DFT results

compound, space group, system, method, maximum change in position of a host atom [Å]
trigonal zirconium ditelluride (ZrTe2), "P-3m1, trigonal", "neutral native zirconium interstitial (Zr_i), under +1% of biaxial strain in the (0001) plane, 27-atom cell", PBE+D3(BJ), 0.146
tetragonal ordered HfGe0.5Si0.5O4, "I-4, tetragonal", "neutral native oxygen interstitial (O_i), 24-atom cell", DFT (PBEsol), 0.878
tetragonal Ca2ZnN2, "I4/mmm, tetragonal", "neutral hydrogen interstitial (H_i), 25-atom cell", DFT (PBEsol), 0.211
rhombohedral zinc silicon nitride (ZnSiN2), "R3m, rhombohedral", "neutral antisite zinc on the silicon sublattice (ZnSi), 28-atom cell", DFT (PBEsol), 0.234
SnSi5C6, P3m1, "neutral Sn interstitial, 36-atom cell", DFT (PBE), 1.500
tetragonal ordered In0.5Al0.5N, "I-42d, tetragonal", "neutral oxygen interstitial (O_i), 32-atom cell", DFT-LDA, 0.620
B20 cobalt monogermanide, -, "neutral vacant germanium site (VGe), 32-atom cell", DFT (PBEsol), 0.139
monoclinic ordered Sn0.5Si0.5O2, "Pc, monoclinic", "neutral vacant oxygen site (VO) (site 3 of 4), 24-atom cell", r2SCAN meta-GGA, 0.507
tetragonal W2CuAl5, "P4/mmm, tetragonal", "neutral hydrogen interstitial (H_i), 32-atom cell", r2SCAN meta-GGA, 0.090
Ga2AlN3, P63mc, "neutral H interstitial, 48-atom cell", DFT (PBEsol), 0.483
KBiS2, R-3m, "neutral Ar interstitial, 28-atom cell", r2SCAN meta-GGA, 0.351
hexagonal sodium antimonide, "P6_3/mmc, hexagonal", "neutral copper interstitial (Cu_i), 24-atom cell", r2SCAN meta-GGA, 2.644